{"compound": "yttrium nickel carbide (Y4Ni3C5)", "space_group": "No. 12", "method": "DFT (r2SCAN)", "DOS(EF) [per eV per atom]": 0.44}
{"compound": "Cs6K7 intermetallic", "space_group": "No. 194", "method": "DFT (r2SCAN)", "DOS(EF) [per eV per atom]": 0.91}
{"compound": "uranium palladium germanide (UPdGe)", "space_group": "No. 62", "method": "DFT (r2SCAN)", "DOS(EF) [per eV per atom]": 0.63}
{"compound": "YRhZn3 intermetallic", "space_group": "No. 11", "method": "DFT (r2SCAN)", "DOS(EF) [per eV per atom]": 0.43}
{"compound": "copper arsenide (Cu4As)", "space_group": "No. 87", "method": "DFT (r2SCAN)", "DOS(EF) [per eV per atom]": 0.30}
{"compound": "vanadium gold germanide (V12AuGe3)", "space_group": "No. 47", "method": "DFT (r2SCAN)", "DOS(EF) [per eV per atom]": 0.94}
{"compound": "calcium rhodium antimonide (Ca2RhSb2)", "space_group": "No. 12", "method": "r²SCAN+rVV10", "DOS(EF) [per eV per atom]": 0.44}
{"compound": "Tb6FeSb2", "space_group": "P-62m", "method": "r²SCAN+rVV10", "DOS(EF) [per eV per atom]": 0.74}